Calculated properties

Q: What does r2SCAN+U+rVV10 give for FeTaO₄ (iron tantalum oxide) (P2/c)?
A: The shear modulus G is 50.2 GPa and the tensile modulus is 138 GPa.

Q: What does r2SCAN give for Ta2O3 (P4/m)?
A: The shear modulus G is 109 GPa and the tensile modulus is 284 GPa.

Task: estimate the r2SCAN+rVV10 result for Tl₂Hg₃Te₄ (thallium mercury telluride) (P2₁).
Answer: shear modulus G 10.1 GPa and tensile modulus 26.7 GPa

Q: What does r2SCAN give for intermetallic Co₃Ni (Pmmn)?
A: The shear modulus G is 112 GPa and the tensile modulus is 288 GPa.

Task: estimate the r2SCAN+U+rVV10 result for Fe₂O(SO₄)₂ (C2/m).
Answer: shear modulus G 41 GPa and tensile modulus 103 GPa

Task: estimate the r2SCAN result for Pd3V2Se8 (Pbam).
Answer: shear modulus G 16 GPa and tensile modulus 41 GPa

Task: estimate the r2SCAN result for HfW₄C₅ (hafnium tungsten carbide) (R3m).
Answer: shear modulus G 257 GPa and tensile modulus 624 GPa

Q: What does r2SCAN+U give for Cs₄Na₂Cu₄CoAlF₂₄ (P1)?
A: The shear modulus G is 25 GPa and the tensile modulus is 64 GPa.